Relaxed structures from a DFT study of atomic H adsorbed on Si-terminated TaSi2(10-12) precovered with 3.9 N(CH3)2 per nm²

They can include metastable forms and reference structures, such as a clean host or a free molecule. Learned potentials proposed many of the starting structures, and made any amorphous part.

A slab (C12H37N6Si60Ta27), relaxed in rev-vdW-DF2 with the first 45 atoms held:
142
Lattice="14.3049 0 0 -4.6427 10.6756 0 0 0 25" pbc="T T F"
Si 10.787 1.638 6
Si 6.519 2.264 6.038
Si -0.298 5.197 6
Si 9.74 5.822 6.038
Si 2.923 8.755 6
Si -1.344 9.381 6.038
Si 13.721 0.529 6.488
Si 2.636 4.087 6.488
Si 5.857 7.646 6.488
Ta 8.317 0.564 6.88
Si 4.068 1.101 6.86
Ta 11.538 4.123 6.88
Si 7.289 4.66 6.86
Ta 0.454 7.681 6.88
Si 10.509 8.218 6.86
Ta 0.257 3.004 7.31
Ta 3.478 6.563 7.31
Ta 6.698 10.121 7.31
Ta 1.67 0.107 7.74
Ta 4.891 3.665 7.74
Ta 8.112 7.224 7.74
Si 9.069 3.049 7.759
Si -2.015 6.607 7.759
Si 1.205 10.166 7.759
Si 12.182 1.921 8.132
Si 1.098 5.48 8.132
Si 4.319 9.038 8.132
Si 6.761 2.045 8.581
Si 2.493 2.671 8.62
Si 9.981 5.604 8.581
Si 5.714 6.229 8.62
Si -1.103 9.162 8.581
Si 8.935 9.788 8.62
Si 9.695 0.936 9.069
Si -1.389 4.494 9.069
Si 1.831 8.053 9.069
Si 0.042 1.508 9.442
Si 3.263 5.067 9.442
Si 6.483 8.625 9.442
Ta 4.291 0.971 9.461
Ta 7.512 4.53 9.461
Ta 10.733 8.088 9.461
Ta 10.536 3.411 9.891
Ta -0.548 6.97 9.891
Ta 2.672 10.528 9.891
Ta 11.948 0.503 10.321
Si 5.056 3.458 10.297
Ta 0.857 4.081 10.285
Si 8.255 6.997 10.28
Ta 4.078 7.641 10.286
Si -2.823 10.549 10.307
Si 8.175 2.308 10.722
Si 11.403 5.87 10.705
Si 0.331 9.419 10.683
Si 12.788 3.036 11.136
Si 1.677 6.612 11.129
Si 9.217 9.59 11.121
Si 2.702 2.53 11.246
Si 5.92 6.04 11.21
Si 4.916 10.182 11.196
Si 5.713 1.351 11.729
Si 8.867 4.913 11.737
Si -2.229 8.504 11.719
Ta 3.527 4.996 11.98
Ta 6.78 8.526 12.03
Ta 0.347 1.34 12.052
Si 10.326 1.937 12.171
Si -0.744 5.489 12.199
Si 2.477 9.039 12.179
Ta 3.334 0.291 12.299
Ta 6.51 3.816 12.358
Ta 9.667 7.348 12.36
Ta 7.951 0.801 12.897
Si 1.1 3.908 12.905
Ta 11.137 4.417 12.866
Si 4.332 7.492 12.871
Ta 0.024 7.992 12.851
Si 12.14 0.332 12.958
Si 7.269 6.197 13.202
H 1.661 0.641 13.3
Si 4.12 2.75 13.324
Si 12.931 2.72 13.526
Si 1.889 6.354 13.526
Si 8.749 3.199 13.587
Si -2.409 6.814 13.571
Si 0.854 10.385 13.58
Si 9.257 9.514 13.661
Si 5.124 9.735 13.835
N 9.897 3.968 14.83
N -1.238 7.595 14.779
N 6.681 0.281 14.874
H -2.248 9.463 14.859
N 3.749 2.972 15.03
H 4.755 4.816 15.145
H 8.956 5.856 15.054
H 2.607 8.911 15.141
H 10.77 2.065 15.169
H 6.139 2.312 15.199
H -0.461 5.665 15.242
H 5.552 7.129 15.174
H 0.012 1.218 15.305
H 2.721 1.158 15.278
N 9.425 9.806 15.384
C -1.691 8.787 15.522
N 5.491 9.216 15.492
C 10.48 2.958 15.736
C 4.063 4.199 15.736
C 9.422 5.079 15.672
C -0.708 6.607 15.75
C 2.367 9.798 15.74
C 6.417 1.423 15.77
C 2.891 2.106 15.806
H 9.418 7.753 15.805
H 3.149 4.801 15.937
H -0.819 9.326 15.927
C 14.101 0.425 16.034
H 1.902 2.579 15.984
C 5.524 7.86 15.996
H 10.012 0.511 16.203
H 11.379 3.374 16.222
H 10.281 5.52 16.207
H 0.204 7.007 16.223
H 7.338 1.642 16.339
C 9.297 8.711 16.326
H 8.679 4.721 16.411
H -2.344 8.487 16.359
H 1.505 9.563 16.394
H 3.224 10.05 16.376
H 13.146 0.671 16.54
H 5.61 1.182 16.488
H 9.746 2.679 16.516
H -1.463 6.404 16.533
H 4.631 7.642 16.621
H 6.419 7.685 16.624
C 5.643 10.187 16.557
H 4.534 3.971 16.713
H 0.593 0.442 16.803
H 3.338 1.892 16.799
H 8.31 8.71 16.827
H 6.683 10.223 16.936
H 10.064 8.782 17.121
H 4.996 9.941 17.424

A slab (C12H37N6Si60Ta27), relaxed in rev-vdW-DF2 with the first 45 atoms held:
142
Lattice="14.3049 0 0 -4.6427 10.6756 0 0 0 25" pbc="T T F"
Si 10.787 1.638 6
Si 6.519 2.264 6.038
Si -0.298 5.197 6
Si 9.74 5.822 6.038
Si 2.923 8.755 6
Si -1.344 9.381 6.038
Si 13.721 0.529 6.488
Si 2.636 4.087 6.488
Si 5.857 7.646 6.488
Ta 8.317 0.564 6.88
Si 4.068 1.101 6.86
Ta 11.538 4.123 6.88
Si 7.289 4.66 6.86
Ta 0.454 7.681 6.88
Si 10.509 8.218 6.86
Ta 0.257 3.004 7.31
Ta 3.478 6.563 7.31
Ta 6.698 10.121 7.31
Ta 1.67 0.107 7.74
Ta 4.891 3.665 7.74
Ta 8.112 7.224 7.74
Si 9.069 3.049 7.759
Si -2.015 6.607 7.759
Si 1.205 10.166 7.759
Si 12.182 1.921 8.132
Si 1.098 5.48 8.132
Si 4.319 9.038 8.132
Si 6.761 2.045 8.581
Si 2.493 2.671 8.62
Si 9.981 5.604 8.581
Si 5.714 6.229 8.62
Si -1.103 9.162 8.581
Si 8.935 9.788 8.62
Si 9.695 0.936 9.069
Si -1.389 4.494 9.069
Si 1.831 8.053 9.069
Si 0.042 1.508 9.442
Si 3.263 5.067 9.442
Si 6.483 8.625 9.442
Ta 4.291 0.971 9.461
Ta 7.512 4.53 9.461
Ta 10.733 8.088 9.461
Ta 10.536 3.411 9.891
Ta -0.548 6.97 9.891
Ta 2.672 10.528 9.891
Ta 11.953 0.516 10.312
Si 5.04 3.444 10.283
Ta 0.863 4.086 10.281
Si 8.258 7.022 10.286
Ta 4.073 7.633 10.284
Si -2.812 10.556 10.328
Si 8.187 2.306 10.697
Si 11.415 5.854 10.707
Si 0.324 9.417 10.7
Si 9.231 9.594 11.1
Si 4.905 10.168 11.131
Si 2.711 2.504 11.193
Si 12.783 3.055 11.179
Si 1.691 6.631 11.181
Si 5.891 6.07 11.28
Si 5.67 1.362 11.706
Si 8.932 4.88 11.723
Si -2.196 8.489 11.725
Ta 0.334 1.361 12.049
Ta 3.518 4.975 12.003
Ta 6.789 8.567 12.002
Si 10.323 1.923 12.17
Si -0.735 5.47 12.204
Si 2.491 9.028 12.194
Ta 3.336 0.311 12.348
Ta 6.513 3.81 12.316
Ta 9.721 7.301 12.332
Ta 7.902 0.864 12.859
Si 1.069 3.91 12.861
Ta 11.178 4.353 12.884
Si 4.34 7.46 12.918
Ta 0.063 7.974 12.868
Si 12.179 0.428 12.953
Si 4.161 2.713 13.159
H 1.696 0.756 13.306
Si 7.332 6.279 13.277
Si -2.351 6.783 13.545
Si 9.29 9.506 13.463
Si 5.142 9.932 13.524
Si 8.726 3.242 13.565
Si 0.899 10.334 13.595
Si 13.074 2.732 13.847
Si 1.803 6.136 13.82
H -2.396 9.579 14.522
N 6.691 0.422 14.84
N -1.353 7.738 14.771
N 9.9 3.811 14.868
N 6.94 6.402 14.987
H 10.489 1.764 15.09
H 5.718 2.295 15.076
H 6.179 4.448 15.133
H 2.241 3.546 15.206
H 9.34 5.831 15.224
H 2.929 9.194 15.175
H 0.204 0.649 15.289
H 7.698 8.351 15.265
C -1.97 8.96 15.323
N -0.784 2.495 15.536
N 2.178 5.639 15.48
H -0.397 6.014 15.556
C 6.206 1.526 15.687
C 10.212 2.626 15.71
C 6.14 5.408 15.67
H 5.078 5.717 15.718
C 2.642 10.087 15.742
C 9.619 4.935 15.782
C 7.04 7.623 15.761
H -1.2 9.551 15.849
C 2.557 4.312 15.928
C -0.894 6.923 15.909
H 6.046 8.101 15.901
H -2.78 8.702 16.032
C 0.029 1.413 16.058
H 3.649 4.205 16.078
H -1.669 4.302 16.112
H 7.059 1.986 16.215
H 1.991 7.605 16.173
H 3.543 10.506 16.222
H 9.329 2.357 16.32
H 5.48 1.154 16.434
H 1.018 1.774 16.407
H 11.039 2.859 16.389
H 10.529 5.15 16.369
C -1.002 3.533 16.521
H 8.806 4.675 16.485
C 2.376 6.638 16.512
H -0.177 7.508 16.505
H 1.914 9.806 16.527
H -1.746 6.652 16.562
H 6.501 5.254 16.707
H -0.055 4.024 16.818
H 3.448 6.767 16.77
H 7.454 7.404 16.765
H 13.832 0.927 16.919
H 2.07 4.089 16.897
H 12.849 3.12 17.445
H 1.846 6.356 17.443

A slab (C12H37N6Si60Ta27), relaxed in rev-vdW-DF2 with the first 45 atoms held:
142
Lattice="14.3049 0 0 -4.6427 10.6756 0 0 0 25" pbc="T T F"
Si 10.787 1.638 6
Si 6.519 2.264 6.038
Si -0.298 5.197 6
Si 9.74 5.822 6.038
Si 2.923 8.755 6
Si -1.344 9.381 6.038
Si 13.721 0.529 6.488
Si 2.636 4.087 6.488
Si 5.857 7.646 6.488
Ta 8.317 0.564 6.88
Si 4.068 1.101 6.86
Ta 11.538 4.123 6.88
Si 7.289 4.66 6.86
Ta 0.454 7.681 6.88
Si 10.509 8.218 6.86
Ta 0.257 3.004 7.31
Ta 3.478 6.563 7.31
Ta 6.698 10.121 7.31
Ta 1.67 0.107 7.74
Ta 4.891 3.665 7.74
Ta 8.112 7.224 7.74
Si 9.069 3.049 7.759
Si -2.015 6.607 7.759
Si 1.205 10.166 7.759
Si 12.182 1.921 8.132
Si 1.098 5.48 8.132
Si 4.319 9.038 8.132
Si 6.761 2.045 8.581
Si 2.493 2.671 8.62
Si 9.981 5.604 8.581
Si 5.714 6.229 8.62
Si -1.103 9.162 8.581
Si 8.935 9.788 8.62
Si 9.695 0.936 9.069
Si -1.389 4.494 9.069
Si 1.831 8.053 9.069
Si 0.042 1.508 9.442
Si 3.263 5.067 9.442
Si 6.483 8.625 9.442
Ta 4.291 0.971 9.461
Ta 7.512 4.53 9.461
Ta 10.733 8.088 9.461
Ta 10.536 3.411 9.891
Ta -0.548 6.97 9.891
Ta 2.672 10.528 9.891
Ta 11.946 0.519 10.288
Si 5.06 3.446 10.297
Ta 0.864 4.088 10.287
Si 8.258 7 10.287
Ta 4.083 7.646 10.293
Si -2.815 10.57 10.309
Si 8.18 2.306 10.723
Si 11.404 5.87 10.7
Si 0.32 9.423 10.715
Si 12.761 3.07 11.13
Si 2.67 2.463 11.183
Si 5.9 6.033 11.237
Si 1.68 6.643 11.18
Si 4.92 10.192 11.187
Si 9.115 9.628 11.297
Si 5.71 1.335 11.739
Si 8.884 4.917 11.716
Si -2.153 8.469 11.721
Ta 0.294 1.442 11.968
Ta 3.489 4.981 12
Ta 6.741 8.52 11.999
Si 10.362 1.912 12.197
Si -0.732 5.461 12.197
Si 2.503 9.013 12.188
Ta 9.734 7.372 12.326
Ta 3.319 0.28 12.377
Ta 6.536 3.816 12.371
Si 12.166 0.317 12.927
Ta 7.954 0.822 12.885
Si 1.095 3.917 12.887
Ta 11.122 4.427 12.861
Si 4.306 7.447 12.897
Ta 0.08 7.925 12.891
Si 4.164 2.746 13.029
Si 7.348 6.257 13.166
Si -3.725 9.896 13.285
Si 12.94 2.738 13.514
Si 8.766 3.202 13.595
Si -2.363 6.813 13.561
Si 0.927 10.3 13.559
Si 1.921 6.232 13.828
Si 5.067 9.676 13.832
H 3.455 1.554 13.967
N 6.597 0.443 14.849
N 9.9 3.993 14.839
H 5.769 2.408 14.92
N -1.2 7.386 14.872
N -4.112 10.028 14.992
H -0.628 5.337 15.123
H 8.94 5.876 15.058
H 1.384 1.267 15.192
H 10.778 2.092 15.193
H 2.833 3.777 15.207
H 5.544 7.117 15.249
H 9.358 8.111 15.175
H -1.735 9.415 15.213
H 2.791 9.237 15.362
N 2.302 5.794 15.496
N 5.491 9.214 15.491
C 6.084 1.604 15.597
C 0.717 0.583 15.736
C 9.41 5.103 15.676
C -0.905 6.208 15.729
C 9.356 9.082 15.694
H 8.307 9.43 15.74
C 10.49 2.99 15.751
C -1.473 8.517 15.778
H -0.247 1.114 15.901
C 2.971 4.586 15.937
C 2.396 10.133 15.852
C 5.853 7.893 15.965
H 4.063 4.734 16.076
H 6.942 7.779 16.134
H 9.881 0.502 16.168
H 5.233 1.313 16.243
H 6.893 2.008 16.233
H 11.389 3.411 16.233
H 10.259 5.556 16.217
H 1.665 7.654 16.216
H -1.797 5.953 16.332
H 8.668 4.738 16.412
H -0.085 6.445 16.415
H -0.564 8.721 16.37
H 9.758 2.714 16.535
C 2.271 6.8 16.539
H -2.296 8.273 16.476
H 1.549 9.85 16.507
C 5.675 10.231 16.506
H 3.182 10.574 16.48
H 1.157 0.369 16.73
H 9.714 8.932 16.733
H 6.745 10.414 16.738
H 3.283 7.171 16.791
H 2.546 4.253 16.904
H 5.348 7.687 16.929
H 1.832 6.388 17.469
H 5.181 9.937 17.453

A slab (C12H37N6Si60Ta27), relaxed in rev-vdW-DF2 with the first 45 atoms held:
142
Lattice="14.3049 0 0 -4.6427 10.6756 0 0 0 25" pbc="T T F"
Si 10.787 1.638 6
Si 6.519 2.264 6.038
Si -0.298 5.197 6
Si 9.74 5.822 6.038
Si 2.923 8.755 6
Si -1.344 9.381 6.038
Si 13.721 0.529 6.488
Si 2.636 4.087 6.488
Si 5.857 7.646 6.488
Ta 8.317 0.564 6.88
Si 4.068 1.101 6.86
Ta 11.538 4.123 6.88
Si 7.289 4.66 6.86
Ta 0.454 7.681 6.88
Si 10.509 8.218 6.86
Ta 0.257 3.004 7.31
Ta 3.478 6.563 7.31
Ta 6.698 10.121 7.31
Ta 1.67 0.107 7.74
Ta 4.891 3.665 7.74
Ta 8.112 7.224 7.74
Si 9.069 3.049 7.759
Si -2.015 6.607 7.759
Si 1.205 10.166 7.759
Si 12.182 1.921 8.132
Si 1.098 5.48 8.132
Si 4.319 9.038 8.132
Si 6.761 2.045 8.581
Si 2.493 2.671 8.62
Si 9.981 5.604 8.581
Si 5.714 6.229 8.62
Si -1.103 9.162 8.581
Si 8.935 9.788 8.62
Si 9.695 0.936 9.069
Si -1.389 4.494 9.069
Si 1.831 8.053 9.069
Si 0.042 1.508 9.442
Si 3.263 5.067 9.442
Si 6.483 8.625 9.442
Ta 4.291 0.971 9.461
Ta 7.512 4.53 9.461
Ta 10.733 8.088 9.461
Ta 10.536 3.411 9.891
Ta -0.548 6.97 9.891
Ta 2.672 10.528 9.891
Ta 11.945 0.517 10.289
Si 5.051 3.459 10.299
Ta 0.858 4.073 10.285
Si 8.279 7.016 10.303
Ta 4.084 7.644 10.288
Si -2.821 10.556 10.287
Si 8.182 2.315 10.697
Si 11.396 5.859 10.72
Si 0.325 9.423 10.703
Si 1.688 6.614 11.118
Si 4.907 10.188 11.144
Si 12.778 3.065 11.182
Si 9.14 9.593 11.227
Si 2.667 2.494 11.283
Si 5.906 6.068 11.309
Si -2.205 8.473 11.725
Si 5.675 1.357 11.75
Si 8.921 4.901 11.758
Ta 0.298 1.393 12.001
Ta 3.532 4.988 11.976
Ta 6.75 8.549 11.967
Si 10.332 1.903 12.164
Si -0.726 5.469 12.188
Si 2.492 9.02 12.178
Ta 3.296 0.236 12.329
Ta 6.524 3.808 12.342
Ta 9.752 7.371 12.357
Ta 7.934 0.83 12.835
Si 12.139 0.367 12.885
Si 1.076 3.877 12.918
Ta 11.181 4.344 12.893
Si 4.372 7.533 12.91
Ta 0.045 7.975 12.864
Si -3.755 9.803 13.181
Si 4.058 2.783 13.302
Si 7.372 6.329 13.321
Si 1.89 6.321 13.499
Si 8.741 3.22 13.581
Si -2.323 6.747 13.584
Si 0.897 10.339 13.573
Si 5.25 9.949 13.719
Si 12.973 2.577 13.834
N 6.731 0.312 14.837
N -1.186 7.529 14.832
N 9.943 3.792 14.868
N 3.545 2.768 14.989
H 3.276 0.693 15.137
H 10.485 1.736 15.127
H 5.995 2.283 15.14
N 7.111 6.468 15.051
H 2.798 8.992 15.118
H -2.194 9.383 15.077
H 3.763 4.845 15.227
H -0.278 5.641 15.165
H 9.441 5.825 15.209
H 8.15 8.295 15.192
H 5.568 9.656 15.178
H 8.811 10.673 15.183
H 6.032 4.681 15.251
N 13.387 2.087 15.486
C 2.945 1.619 15.633
H 1.839 1.65 15.58
C 6.394 1.446 15.718
C 10.275 2.63 15.728
C 3.324 3.984 15.745
C -0.578 6.529 15.734
C -1.675 8.629 15.681
C 2.579 9.893 15.707
C 9.73 4.936 15.772
C 6.316 5.562 15.845
C 7.587 7.598 15.83
H 2.24 4.191 15.871
C 13.463 0.735 15.999
H 7.308 1.779 16.238
H -1.01 4.066 16.173
H 5.391 6.059 16.2
H 0.318 6.959 16.213
H -0.82 9.108 16.189
H 3.498 10.215 16.22
H 11.154 2.868 16.34
H 10.676 5.142 16.302
H 6.744 8.147 16.29
H 9.427 2.412 16.404
H -2.381 8.247 16.443
H 5.649 1.143 16.478
C -0.721 3.072 16.53
H 8.954 4.702 16.524
H -1.301 6.237 16.52
H 1.815 9.642 16.467
H 0.088 0.577 16.581
H 8.254 7.256 16.648
H 12.607 0.515 16.672
H 3.245 1.566 16.7
H 6.867 5.218 16.744
H 3.773 3.903 16.755
H 0.336 3.113 16.864
H 12.972 2.838 17.426

A slab (C12H37N6Si60Ta27), relaxed in rev-vdW-DF2 with the first 45 atoms held:
142
Lattice="14.3049 0 0 -4.6427 10.6756 0 0 0 25" pbc="T T F"
Si 10.787 1.638 6
Si 6.519 2.264 6.038
Si -0.298 5.197 6
Si 9.74 5.822 6.038
Si 2.923 8.755 6
Si -1.344 9.381 6.038
Si 13.721 0.529 6.488
Si 2.636 4.087 6.488
Si 5.857 7.646 6.488
Ta 8.317 0.564 6.88
Si 4.068 1.101 6.86
Ta 11.538 4.123 6.88
Si 7.289 4.66 6.86
Ta 0.454 7.681 6.88
Si 10.509 8.218 6.86
Ta 0.257 3.004 7.31
Ta 3.478 6.563 7.31
Ta 6.698 10.121 7.31
Ta 1.67 0.107 7.74
Ta 4.891 3.665 7.74
Ta 8.112 7.224 7.74
Si 9.069 3.049 7.759
Si -2.015 6.607 7.759
Si 1.205 10.166 7.759
Si 12.182 1.921 8.132
Si 1.098 5.48 8.132
Si 4.319 9.038 8.132
Si 6.761 2.045 8.581
Si 2.493 2.671 8.62
Si 9.981 5.604 8.581
Si 5.714 6.229 8.62
Si -1.103 9.162 8.581
Si 8.935 9.788 8.62
Si 9.695 0.936 9.069
Si -1.389 4.494 9.069
Si 1.831 8.053 9.069
Si 0.042 1.508 9.442
Si 3.263 5.067 9.442
Si 6.483 8.625 9.442
Ta 4.291 0.971 9.461
Ta 7.512 4.53 9.461
Ta 10.733 8.088 9.461
Ta 10.536 3.411 9.891
Ta -0.548 6.97 9.891
Ta 2.672 10.528 9.891
Ta 11.947 0.516 10.322
Si 5.054 3.465 10.293
Ta 0.858 4.075 10.286
Si 8.254 6.999 10.284
Ta 4.078 7.641 10.286
Si -2.823 10.56 10.309
Si 8.179 2.305 10.718
Si 11.41 5.859 10.708
Si 0.335 9.418 10.679
Si 1.678 6.614 11.128
Si 9.213 9.582 11.094
Si 12.794 3.046 11.188
Si 5.924 6.055 11.211
Si 4.912 10.185 11.2
Si 2.704 2.536 11.251
Si 5.726 1.359 11.721
Si 8.905 4.902 11.725
Si -2.223 8.499 11.719
Ta 3.533 5.006 11.975
Ta 6.782 8.543 12.03
Ta 0.349 1.334 12.063
Si 10.309 1.931 12.172
Si -0.728 5.478 12.202
Si 2.483 9.035 12.184
Ta 3.348 0.298 12.29
Ta 6.518 3.828 12.342
Ta 9.717 7.31 12.336
Ta 7.955 0.808 12.899
Si 1.07 3.892 12.918
Ta 11.171 4.374 12.869
Si 4.34 7.495 12.876
Ta 0.027 8.015 12.851
Si 12.13 0.374 12.962
Si 7.311 6.206 13.176
H 1.716 0.707 13.293
Si 4.145 2.762 13.302
Si 9.364 9.548 13.446
Si 1.849 6.313 13.52
Si 8.743 3.238 13.567
Si -2.344 6.763 13.564
Si 0.863 10.396 13.578
Si 12.926 2.592 13.84
Si 5.129 9.743 13.847
H -2.418 9.522 14.64
N 9.839 3.985 14.847
N -1.293 7.723 14.761
N 6.684 0.295 14.876
N 3.777 2.98 15.006
H 9.089 5.975 15.011
H 4.76 4.838 15.123
H 6.158 2.33 15.199
H 5.723 7.161 15.161
H 2.591 8.919 15.151
H 2.802 1.14 15.268
H 10.582 2.043 15.255
H -0.252 5.993 15.402
C -1.92 8.898 15.394
H 13.473 0.247 15.548
N -0.947 2.351 15.537
N 5.5 9.233 15.502
C 4.075 4.212 15.712
C 9.411 5.145 15.651
C 2.351 9.808 15.746
C 6.412 1.435 15.771
C 2.926 2.104 15.779
C 10.24 2.931 15.799
C -0.685 6.903 15.829
H 1.92 2.547 15.91
H 3.153 4.803 15.909
H -1.144 9.502 15.895
H -1.313 4.361 15.956
C 5.856 7.906 15.957
H -2.673 8.582 16.142
C 13.69 1.107 16.197
H 9.854 0.491 16.266
H 8.579 4.869 16.326
H 10.266 5.491 16.258
H 0.122 7.475 16.316
H 6.913 7.854 16.293
H 7.322 1.639 16.363
H 9.384 2.661 16.446
H 11.055 3.294 16.439
C -0.792 3.502 16.398
H 1.478 9.582 16.388
H 3.203 10.05 16.392
H 0.453 1.048 16.488
H 5.587 1.2 16.469
H 0.271 3.786 16.551
H -1.443 6.634 16.59
C 5.629 10.202 16.572
H 4.545 3.99 16.691
H 3.35 1.929 16.788
H 5.215 7.609 16.814
H 6.687 10.354 16.863
H 13.092 0.995 17.124
H -1.226 3.308 17.4
H 5.089 9.863 17.479

A slab (C12H36N6Si60Ta27), relaxed in rev-vdW-DF2 with the first 45 atoms held:
141
Lattice="14.3049 0 0 -4.6427 10.6756 0 0 0 25" pbc="T T F"
Si 10.787 1.638 6
Si 6.519 2.264 6.038
Si -0.298 5.197 6
Si 9.74 5.822 6.038
Si 2.923 8.755 6
Si -1.344 9.381 6.038
Si 13.721 0.529 6.488
Si 2.636 4.087 6.488
Si 5.857 7.646 6.488
Ta 8.317 0.564 6.88
Si 4.068 1.101 6.86
Ta 11.538 4.123 6.88
Si 7.289 4.66 6.86
Ta 0.454 7.681 6.88
Si 10.509 8.218 6.86
Ta 0.257 3.004 7.31
Ta 3.478 6.563 7.31
Ta 6.698 10.121 7.31
Ta 1.67 0.107 7.74
Ta 4.891 3.665 7.74
Ta 8.112 7.224 7.74
Si 9.069 3.049 7.759
Si -2.015 6.607 7.759
Si 1.205 10.166 7.759
Si 12.182 1.921 8.132
Si 1.098 5.48 8.132
Si 4.319 9.038 8.132
Si 6.761 2.045 8.581
Si 2.493 2.671 8.62
Si 9.981 5.604 8.581
Si 5.714 6.229 8.62
Si -1.103 9.162 8.581
Si 8.935 9.788 8.62
Si 9.695 0.936 9.069
Si -1.389 4.494 9.069
Si 1.831 8.053 9.069
Si 0.042 1.508 9.442
Si 3.263 5.067 9.442
Si 6.483 8.625 9.442
Ta 4.291 0.971 9.461
Ta 7.512 4.53 9.461
Ta 10.733 8.088 9.461
Ta 10.536 3.411 9.891
Ta -0.548 6.97 9.891
Ta 2.672 10.528 9.891
Ta 11.942 0.516 10.289
Si 5.06 3.456 10.299
Ta 0.859 4.074 10.285
Si 8.263 6.997 10.284
Ta 4.083 7.639 10.287
Si -2.812 10.575 10.296
Si 8.173 2.303 10.719
Si 11.405 5.866 10.705
Si 0.32 9.426 10.703
Si 12.772 3.058 11.122
Si 1.68 6.618 11.134
Si 5.922 6.032 11.221
Si 4.914 10.184 11.186
Si 2.69 2.507 11.289
Si 9.111 9.61 11.282
Si 5.705 1.343 11.745
Si 8.878 4.913 11.729
Si -2.194 8.474 11.736
Ta 0.313 1.431 11.976
Ta 3.532 4.989 11.971
Ta 6.744 8.512 11.996
Si 10.353 1.911 12.181
Si -0.722 5.473 12.184
Si 2.483 9.025 12.178
Ta 3.303 0.251 12.34
Ta 9.735 7.354 12.326
Ta 6.531 3.811 12.357
Si 12.152 0.302 12.923
Ta 7.958 0.792 12.893
Si 1.118 3.89 12.916
Ta 11.129 4.415 12.869
Si 4.316 7.471 12.877
Ta 0.043 7.966 12.871
Si 7.328 6.242 13.184
Si 4.133 2.765 13.312
Si -3.808 9.897 13.306
Si 12.918 2.703 13.501
Si 1.889 6.304 13.523
Si 8.758 3.191 13.585
Si -2.349 6.777 13.579
Si 0.867 10.364 13.582
Si 5.099 9.679 13.834
N 9.896 3.964 14.837
N -1.152 7.444 14.841
N 6.702 0.263 14.872
N 3.826 2.964 15.032
N 9.97 9.882 14.99
H 4.786 4.835 15.11
H -0.458 5.438 15.102
H 8.898 5.823 15.081
H 9.681 7.808 15.129
H 2.605 8.885 15.138
H 0.529 1.281 15.229
H 10.784 2.067 15.168
H 6.166 2.293 15.21
H 5.576 7.101 15.188
H -1.895 9.409 15.172
H 2.84 1.133 15.302
N 5.51 9.191 15.488
C 9.362 8.735 15.632
H 8.257 8.777 15.584
C 10.493 2.957 15.738
C 4.153 4.19 15.735
C 9.41 5.065 15.686
C -0.646 6.342 15.696
C -1.493 8.565 15.738
C 2.394 9.781 15.736
C 0.096 0.419 15.751
C 6.472 1.409 15.773
H 13.319 0.626 15.891
C 3.054 2.061 15.852
H 3.237 4.76 16.005
C 5.582 7.84 16.003
H 2.09 2.522 16.148
H 10.066 0.494 16.176
H 11.393 3.378 16.219
H 10.266 5.537 16.2
H 0.295 6.657 16.176
H 7.415 1.632 16.302
H -0.579 8.893 16.262
H 3.272 10.022 16.348
H 8.698 4.686 16.444
H 1.547 9.564 16.414
H 5.699 1.165 16.525
H 9.766 2.671 16.522
H -1.39 6.101 16.48
H -2.236 8.248 16.494
C 5.709 10.174 16.533
H 6.509 7.682 16.59
H 4.696 3.964 16.676
H 4.724 7.62 16.674
H 9.668 8.674 16.696
H 0.557 0.338 16.757
H 3.593 1.806 16.787
H 6.766 10.212 16.869
H 5.096 9.943 17.428
